DFT results

Task: estimate the PBE0-D3(BJ) result for the gas-phase reaction TiEt4 + H2O → TiEt3(OH) + C2H6 (remark: not checked against measurements; the barrier from the reactants' complex may be much higher).
Answer: one-step activation enthalpy at 298 K relative to the separated reactants 3.6 kJ mol⁻¹ and entropy of the transition state relative to the separated reactants at 298 K and 1 bar, single step -184 J/(mol K)